Simulation summary

Q: What does r2SCAN give for the (110) surface of YCo4Si2 in P42/mnm?
A: The γ_surf is 1.76 J m-2.

Q: What does PBEsol give for the (112) surface of tetragonal MgNi6Ga intermetallic in P4/mmm, #123?
A: The γ_surf is 1.87 J m-2.

Q: What does r2SCAN give for hexagonal hafnium copper arsenide Hf5CuAs3 in P63/mcm, #193?
A: The modulus of rigidity is 78 GPa and the Young modulus is 199 GPa.

Q: What does HSE06 give for tetragonal barium strontium titanium oxide Ba7SrTi8O24 in I4mm, #107?
A: The total magnetic moment per atom is 0.00 Bohr magnetons per atom.